DFT results

orthorhombic AgTeS2 (space group No. 31) (+2% (010) biaxial strain) was studied in DFT-LDA (remark: doubtful: the average over energy may be far from the value at the Fermi level itself, and can even change the other way), where its density of states N(E) averaged over approximately EF ± 0.2 eV equals 0.206 states/eV per atom. wurtzite GaAs (space group P63mc) (+3% biaxial strain in the (11-20) plane) was studied in r2SCAN meta-GGA, where its hole effective mass (harmonic mean over directions) equals 0.071 m₀, its E_strained − E_unstrained equals 19.42 meV/atom and its average in-plane stress (tensile positive) equals 4.488 GPa. As measured, unstrained GaAs (phase not stated) has a hole mass of 0.082 m_e (smallest effective mass). Within DFT (PBEsol), monoclinic K2Al2Se3S (space group No. 6) is found to have a volume per atom of 31 Å³ per atom. Within HSE06 hybrid DFT, tetragonal SrCaFe2O4 (space group No. 139) is found to have a computed VBM–CBM gap of 0.0 eV. hexagonal BTe3O3F15 (space group No. 176) (+3% biaxial strain parallel to (0001), zero out-of-plane strain) was studied in rVV10, where its E_strained − E_unstrained equals 3.194 meV/atom and its average in-plane stress (tensile positive) equals 0.999 GPa. Within DFT (PBEsol), orthorhombic HfPtGe (space group No. 62) (using the WPtGe cell parameters) is found to have a density of states N(E) averaged over approximately EF ± 0.4 eV of 0.334 states/eV per atom, an isotropic shear modulus μ (Hill approximation) of 100.3 GPa, a VRH-averaged elastic modulus E of 269.3 GPa, a Poisson's ratio νH in the Hill approximation of 0.343, a polycrystalline P-wave velocity of 5.050 km s⁻¹ and an aggregate shear-wave velocity VS of 2.470 km s⁻¹. AgSc4AlSe8 (space group P-42m) was studied in DFT-LDA, where its me* equals 2.41 m₀. trigonal BaFeIrO6 (space group No. 149) (under 1.5 GPa) was studied in CHGNet 0.3.0 (machine-learned potential), where its volume per atom equals 15 Å³ per atom.